Calculated properties

| Crystal | Symmetry | Method | Volume [Å³ per atom] |
|---|---|---|---|
| NiRuAl | #156 | GGA-PBEsol | 12.6 |